According to r²SCAN, Hf2Zr2C [P4mm] (2/2 SL) has a formation energy of -0.32 eV/atom.
According to r²SCAN+rVV10, MoNi3Cu2Pd2 [Pmm2] (1/1 SL) (remark: doubtful: it includes the strain energy of another functional's geometry) has a formation energy of 0.12 eV/atom.